1. oxygen-vacancy–hydrogen complex near the interface of an amorphous Al2O3 film on amorphous InGaZnO4, 1.4 Å deep in a-Al2O3, measured from interface 2: hybrid DFT (HSE06) (remark: one site in one model; a nearby site is lower; a lower state of another sort isn't counted; a lower structure may be missing; the passivant doesn't stay bonded at the defect; includes a wider rearrangement of the stack; its depth differs with its charge; not checked against measurements) E_b(H) referenced to H interstitial 5.2 Å inside a-Al2O3, bound > 0, E_F = E_V of a-InGaZnO4 -0.26 eV, E_b (positive if bound) vs. interstitial H 5.2 Å into amorphous Al2O3, E_F at mid-gap of amorphous InGaZnO4 -0.26 eV, binding energy versus interstitial H 5.2 Å into amorphous Al2O3, positive if bound, n-type limit with E_F at the a-InGaZnO4 CBM -0.26 eV